ZrHfAl₄C₅ (space group No. 160), under biaxial strain of +1% in the (0001) plane by PBEsol => calculated band-gap energy 0.0 eV
TaGaGe₂ (space group No. 186) by r2SCAN => calculated band-gap energy 0.0 eV